Simulation summary

ScHf5Zr6 in Cmmm
functional: DFT-r2SCAN
scandium electric field gradient (V_zz): 0.72 ×10²¹ V/m²
Sc quadrupolar asymmetry parameter η_Q: 0.64
magnitude of e²qQ/h at the Sc site: 3.82 MHz
max. NQR freq. (Sc): 0.783 MHz

SnZn5Ag7 in Imm2
functional: DFT-r2SCAN
tin electric field gradient (V_zz): 4.61 ×10²¹ V/m²
Sn quadrupolar asymmetry parameter η_Q: 0.52

EuCaNa2F8 in I-4m2
functional: DFT-r2SCAN
calcium electric field gradient (V_zz): 0.95 ×10²¹ V/m²
Ca quadrupolar asymmetry parameter η_Q: 0.12
magnitude of e²qQ/h at the Ca site: 0.940 MHz
max. NQR freq. (Ca): 0.201 MHz
fluorine electric field gradient (V_zz): 7.73 ×10²¹ V/m²
F quadrupolar asymmetry parameter η_Q: 0.14

PdKCsH2 in I4mm
functional: DFT-r2SCAN
cesium electric field gradient (V_zz): 7.58 ×10²¹ V/m²
Cs quadrupolar asymmetry parameter η_Q: 0.00
magnitude of e²qQ/h at the Cs site: 0.629 MHz
max. NQR freq. (Cs): 0.135 MHz
potassium electric field gradient (V_zz): 3.08 ×10²¹ V/m²
K quadrupolar asymmetry parameter η_Q: 0.00